DFT results

1. Cu$_3$Sc$_3$SiSe$_8$ (P-4), -1.2% equibiaxial strain in (001): r2SCAN meta-GGA (remark: without LO-TO splitting) top zone-centre optical mode 405 1/cm
2. CoCN2 (P63/mmc), -2% biaxial strain in the (0001) plane: PBEsol+DMFT largest long-lived d-shell local moment in the paramagnetic state 0.341 Bohr magnetons, largest instantaneous d-shell magnetic moment 1.344 Bohr magnetons, m*/m$_{band}$ 1.677